Crystal  Symmetry  Theory  Computed onset above band gap [eV]  Onset of direct absorption at 10 per μm [eV]  Direct absorption at 589 nm [per μm]  Efficiency of an ideal solar cell 0.5 μm thick by direct absorption [%]
Ga2TlRbI4  P2/m  r2SCAN+rVV10 shifted to the HSE06 gap  0.21  3.38  0.00  8.3
LiPH2Se2  C2/m  r2SCAN+rVV10 shifted to the HSE06 gap  0.73  4.02  0.00  5.1
BiBaSe3  P2_12_12_1  r2SCAN+rVV10 shifted to the HSE06 gap  0.43  1.82  27  21.0
C14H9CuN6S  Ama2  r2SCAN+rVV10 shifted to the HSE06 gap  0.19  1.70  18  28.3